r²SCAN+rVV10 gives 1T-germanium ditelluride a bulk modulus of 27 GPa.
r²SCAN predicts that In2ZnGeN4 [I-42m, #121] has a bulk modulus of 158 GPa.
r²SCAN gives Ga5Pd13 [C2/m, #12] a bulk modulus of 169 GPa.
r²SCAN predicts that Zn4Ni15Mn [P4/mmm, #123] has a bulk modulus of 191 GPa.